DFT results

At the PBE+U level, Ba2V2AgO6 [I4/mmm] shows an energy of formation of -2.0 eV per atom.
At the GGA-PBEsol level, InAlSb₂ [Ima2] shows an energy of formation of -0.1 eV per atom.
At the GGA-PBEsol level, K₆O₂BrI [P4/mmm] (remark: doubtful: it includes the strain energy of another functional's geometry) shows an energy of formation of -1.4 eV per atom.
According to GGA-PBEsol, PdNi₃ [Cmmm] has an energy of formation of 0.1 eV per atom.
At the MACE-MPA-0 (machine-learned potential) level, CdZn₃Se₄ [Pm] shows an energy of formation of -0.7 eV per atom.
At the GGA-PBE level, Mg₂LaNbO₆ [Fm3̄m] (remark: doubtful: it includes the strain energy of another functional's geometry) shows an energy of formation of -2.1 eV per atom.
According to r²SCAN+D3(BJ), As₂S₂Te [I4₁md] has an energy of formation of 0.0 eV per atom.
According to GGA-PBEsol, Ga4As3Sb [Cm] has an energy of formation of -0.2 eV per atom.
According to revPBE, In₂Sc₄AlN₇ [Imm2] (remark: doubtful: it includes the strain energy of another functional's geometry) has an energy of formation of -1.0 eV per atom.
At the LAK level, PtPd₅Ge₂Si [Pm] (remark: doubtful: it includes the strain energy of another functional's geometry) shows an energy of formation of -0.5 eV per atom.
According to GGA-PBEsol, Mo₂Ag₂Cu [I4mm] (remark: doubtful: it includes the strain energy of another functional's geometry) has an energy of formation of 0.4 eV per atom.
At the PBE+D3(BJ) level, SiSe2 [Pa-3] shows an energy of formation of -0.1 eV per atom. As measured, SiSe2 (phase not stated) has a formation enthalpy of -177.6 kJ/mol (single crystal, 298.15 K, fluorine combustion calorimetry).
At the LAK level, ScSr₂TaO₆ [Pmm2] (remark: doubtful: it includes the strain energy of another functional's geometry) shows an energy of formation of -3.5 eV per atom.
According to rev-vdW-DF2, TaB2 [P63/mmc] (remark: doubtful: it includes the strain energy of another functional's geometry) has an energy of formation of -0.7 eV per atom. Measurements on TaB2 (hexagonal, P6/mmm) find a formation enthalpy of -209.2 kJ/mol, or -0.7227 eV/atom (298 K).
According to PET-OMat-S (machine-learned potential), tungsten phosphide [P6̄m2] has an energy of formation of -0.4 eV per atom.
At the MACE-MPA-0 (machine-learned potential) level, Ba₃Hf₂SnO₉ [P4/mmm] shows an energy of formation of -3.1 eV per atom.